When Sr2AgRuO6 in R3 is calculated with DFT-r2SCAN, the bulk modulus B is 102 GPa.